Calculated properties

Q: What does DFT (PBE) give for the (100) surface plane of α-diplatinum silicide (film 5.9 angstroms in thickness) (remark: doubtful: it includes the strain energy of another functional's geometry)?
A: The surface energy is 1.46 J/m².

Q: What does MACE-MPA-0 (machine-learned potential) give for a neutral In-site vacancy in calcite-type indium borate in R$\bar{3}$c (40-atom supercell, referenced to the pure elements)?
A: The formation energy is 8.58 eV.

Q: What does DFT (LDA) give for the (11$\bar{2}$0) surface plane of Ga$_{2}$AlSbAs$_{2}$ in P3m1 (film 8.3 angstroms in thickness)?
A: The calculated band gap is 0.82 eV.

Q: What does DFT (PBE) give for Ni$_{6}$GeSi$_{5}$ in Pm?
A: The density of states within about 0.4 eV of the Fermi level is 0.296 states/eV per atom.

Task: estimate the DFT (PBEsol) result for Al$_{6}$P$_{2}$As$_{3}$Sb in Cm (remark: doubtful).
Answer: mean electron effective mass 0.18 electron masses

Task: estimate the DFT (r2SCAN) result for the (110) surface plane of rock salt yttrium bismuthide in Fm$\bar{3}$m (film 11.0 angstroms in thickness).
Answer: surface energy 1.05 J/m²

Task: estimate the MACE-MPA-0 (machine-learned potential) result for the (010) surface of Ni2GeSi in Pmc21 (5.7 Å film).
Answer: surface energy 1.85 J/m²

Q: What does DFT (PBEsol) give for a (101) surface slab of hafnium oxide (thickness of about 9 Å, with substitution of the outermost O by Se)?
A: The calculated band gap is 1.31 eV.

Task: estimate the LDA (VWN) result for a free-standing 2D crystal of SnCuO$_{2}$ in P4mm (3 ML).
Answer: calculated band gap 0.00 eV

Task: estimate the WC result for the (001) surface of ZrTiO4 in P2/c (12.7 Å film) (remark: doubtful: it includes the strain energy of another functional's geometry).
Answer: surface energy 1.16 J/m²

Task: estimate the vdW-DF-cx result for the (110) surface of L10 IrV in P4/mmm (9.6 Å film).
Answer: density of states within about 0.2 eV of the Fermi level 1.117 states/eV per atom

Q: What does DFT (PBEsol) give for the (11$\bar{2}$0) surface plane of Mg$_{2}$Zn$_{2}$S$_{3}$Se in P3m1 (film 5.9 angstroms in thickness)?
A: The electron affinity is 3.30 eV.

Q: What does DFT (PBE) give for the (001) surface of ZrTa2Si6 in C222 (6.7 Å film)?
A: The density of states within about 0.2 eV of the Fermi level is 0.902 states/eV per atom.

Task: estimate the DFT (PBE) result for Ga$_{3}$Al$_{2}$InN$_{6}$ in P31m.
Answer: mean electron effective mass 0.21 electron masses

Q: What does DFT (r2SCAN) give for SnGeSi$_{4}$ in P3m1?
A: The hole mass (harmonic mean over directions) is 0.172 m_e.

Q: What does DFT (PBE) give for the (11$\bar{2}$0) surface plane of Sc$_{2}$CO in P$\bar{6}$m2 (film 5.7 angstroms in thickness)?
A: The electron affinity is 2.50 eV.

Task: estimate the r2SCAN+rVV10 result for Co-site Ga (6-fold site) in pentlandite nonacobalt octasulfide (1 in every 18 substituted) (remark: doubtful: it includes the strain energy of another functional's geometry).
Answer: substitution energy 1.67 eV

Q: What does DFT (LDA) give for the (001) surface plane of yttrium niobate in P2/c (film 10.6 angstroms in thickness) (remark: doubtful: it includes the strain energy of another functional's geometry)?
A: The surface energy is 1.38 J/m².

Q: What does PBEsol+D3 give for BiInSe$_{3}$ in P2$_{1}$/m?
A: The calculated smallest direct gap is 0.392 eV.

Task: estimate the DFT (PBE) result for the (11-20) surface of La2ScAlO6 in R-3 (5.6 Å film) (remark: doubtful: it includes the strain energy of another functional's geometry).
Answer: surface energy 1.11 J/m²

Task: estimate the HSE06@PBE result for the (110) surface of β-Y2Si2O7 in C2/m (16.1 Å film).
Answer: ionization potential 7.67 eV

Task: estimate the HSE03 result for Cd5S4Se in Cm.
Answer: calculated widest gap near the Fermi level 1.769 eV and calculated gap between filled and empty levels 1.769 eV

Task: estimate the DFT (PBEsol) result for the (0001) surface plane of hcp cobalt in P6$_{3}$/mmc (film 7.9 angstroms in thickness).
Answer: density of states within about 0.2 eV of the Fermi level 0.820 states/eV per atom, spin polarisation near the Fermi level -62.88 % and largest spin moment on one atom 1.690 μB

Task: estimate the DFT (LDA) result for a free-standing 2D crystal of scandium(III) telluride in R$\bar{3}$m (2 ML).
Answer: calculated band gap 0.24 eV